Within r²SCAN, Mo₅Hf [Cmmm, orthorhombic] is found to have a crystal density of 11.15 g cm⁻³, a ⟨dNN⟩ of 2.736 angstrom, an a-axis lattice constant of 4.502 angstrom, a lattice constant b of 9.648 angstrom, a lattice parameter c of 4.513 angstrom and a mean distance d_avg of the 8 nearest atoms from the Hf site of 2.798 angstrom.